First-principles data

We ran DFT (r2SCAN) on the N interstitial in Ta2CuGa3 [P63/mmc] and found that its binding energy of a single interstitial N atom is -1.87 eV, its effective volume of one added nitrogen atom is 11.3 Å3 and its net spin moment change of the simulation cell after inserting one nitrogen atom is 0.00 μB.
When a N interstitial in Ti7SiN8 [Fm-3m] is calculated with DFT (r2SCAN) (remark: with the framework broken), the binding energy of a single interstitial N atom is -2.15 eV.
When interstitial N in NbGe [P213] is calculated with DFT (r2SCAN) (remark: with a doubt in its output), the binding energy of a single interstitial N atom is -0.20 eV.
We ran DFT (r2SCAN) on the N interstitial in Sc2O3 [R-3c] and found that its binding energy of a single interstitial N atom is -4.58 eV, its effective volume of one added nitrogen atom is 6.5 Å3 and its net spin moment change of the simulation cell after inserting one nitrogen atom is 1 μB.
When the N interstitial in HfPd6Sn [P4/mmm] is calculated with DFT (r2SCAN), the binding energy of a single interstitial N atom is -1.43 eV, the effective volume of one added nitrogen atom is 10.2 Å3 and the net spin moment change of the simulation cell after inserting one nitrogen atom is 0.00 μB.
We ran DFT (r2SCAN) on the N interstitial in Hf3Cu4Si2 [P-62m] and found that its binding energy of a single interstitial N atom is 1.02 eV, its effective volume of one added nitrogen atom is 6.8 Å3 and its net spin moment change of the simulation cell after inserting one nitrogen atom is 0.00 μB.
When the N interstitial in Ga2BiP [I-42d] is calculated with r2SCAN+rVV10, the binding energy of a single interstitial N atom is -1.53 eV, the effective volume of one added nitrogen atom is 13.7 Å3 and the net spin moment change of the simulation cell after inserting one nitrogen atom is 1 μB.
When a N interstitial in HfTi2N2 [Immm] is calculated with DFT (r2SCAN), the binding energy of a single interstitial N atom is 3.00 eV, the effective volume of one added nitrogen atom is -1.7 Å3 and the net spin moment change of the simulation cell after inserting one nitrogen atom is 0.00 μB.
When the N interstitial in TiGeSi [C2/c] is calculated with DFT (r2SCAN), the binding energy of a single interstitial N atom is -0.90 eV, the effective volume of one added nitrogen atom is 9.7 Å3 and the net spin moment change of the simulation cell after inserting one nitrogen atom is 0.00 μB.
When a N interstitial in Hf3ZnN [Cmcm] is calculated with DFT (r2SCAN), the binding energy of a single interstitial N atom is 1.97 eV, the effective volume of one added nitrogen atom is 3.9 Å3 and the net spin moment change of the simulation cell after inserting one nitrogen atom is 0.00 μB.
When the N interstitial in ScTi2Al5 [I4/mmm] is calculated with DFT (r2SCAN), the binding energy of a single interstitial N atom is 1.96 eV, the effective volume of one added nitrogen atom is 3.5 Å3 and the net spin moment change of the simulation cell after inserting one nitrogen atom is 1.66 μB.
We ran DFT (r2SCAN) on the N interstitial in Hf2Zr2O [P4/mmm] and found that its binding energy of a single interstitial N atom is 3.65 eV, its effective volume of one added nitrogen atom is 1.4 Å3 and its net spin moment change of the simulation cell after inserting one nitrogen atom is 0.00 μB.
We ran DFT (r2SCAN) on the N interstitial in TaMoC [C2/m] and found that its binding energy of a single interstitial N atom is 0.52 eV, its effective volume of one added nitrogen atom is 3.4 Å3 and its net spin moment change of the simulation cell after inserting one nitrogen atom is 0.00 μB.
We ran DFT (r2SCAN) on the N interstitial in ordered TiGe0.5Si0.5 [P21/m] and found that its binding energy of a single interstitial N atom is -0.32 eV, its effective volume of one added nitrogen atom is 6.7 Å3 and its net spin moment change of the simulation cell after inserting one nitrogen atom is 0.00 μB.
We ran DFT (r2SCAN) on a N interstitial in ordered Hf0.25Ti0.75N [Pm-3m] and found that its binding energy of a single interstitial N atom is -2.98 eV, its effective volume of one added nitrogen atom is 10.8 Å3 and its net spin moment change of the simulation cell after inserting one nitrogen atom is 0.00 μB.
We ran DFT (r2SCAN) on the N interstitial in Ni3Cu [I4/mmm] and found that its binding energy of a single interstitial N atom is -0.75 eV, its effective volume of one added nitrogen atom is 7.9 Å3 and its net spin moment change of the simulation cell after inserting one nitrogen atom is -1.84 μB.
We ran DFT (r2SCAN) on interstitial N in Ru7B3 [P63mc] and found that its binding energy of a single interstitial N atom is -1.76 eV, its effective volume of one added nitrogen atom is 9.6 Å3 and its net spin moment change of the simulation cell after inserting one nitrogen atom is 0.00 μB.
We ran DFT (r2SCAN) on the N interstitial in BaMg8Al4 [I4/mmm] and found that its binding energy of a single interstitial N atom is 1.50 eV, its effective volume of one added nitrogen atom is 0.7 Å3 and its net spin moment change of the simulation cell after inserting one nitrogen atom is 0.00 μB.
We ran DFT (r2SCAN) on a N interstitial in Sc6N5 [C2/m] and found that its binding energy of a single interstitial N atom is 4.35 eV, its effective volume of one added nitrogen atom is -2.0 Å3 and its net spin moment change of the simulation cell after inserting one nitrogen atom is 0.00 μB.
When the N interstitial in NiIr2 [Immm] is calculated with DFT (r2SCAN), the binding energy of a single interstitial N atom is -2.18 eV, the effective volume of one added nitrogen atom is 9.8 Å3 and the net spin moment change of the simulation cell after inserting one nitrogen atom is 0.12 μB.
When interstitial N in Hf2ZrN2 [R-3m] is calculated with DFT (r2SCAN), the binding energy of a single interstitial N atom is 3.15 eV, the effective volume of one added nitrogen atom is 0.0 Å3 and the net spin moment change of the simulation cell after inserting one nitrogen atom is 0.00 μB.
When the N interstitial in YRh4Ge6 [I-42m] is calculated with DFT (r2SCAN), the binding energy of a single interstitial N atom is -1.15 eV, the effective volume of one added nitrogen atom is 6.5 Å3 and the net spin moment change of the simulation cell after inserting one nitrogen atom is 0.00 μB.
When the N interstitial in ScNi4Ge2 [P42/mnm] is calculated with DFT (r2SCAN), the binding energy of a single interstitial N atom is -0.42 eV, the effective volume of one added nitrogen atom is 5.7 Å3 and the net spin moment change of the simulation cell after inserting one nitrogen atom is 0.00 μB.
We ran DFT (r2SCAN) on the N interstitial in Hf3Sn [I4/mmm] and found that its binding energy of a single interstitial N atom is 3.04 eV, its effective volume of one added nitrogen atom is 5.0 Å3 and its net spin moment change of the simulation cell after inserting one nitrogen atom is 0.00 μB.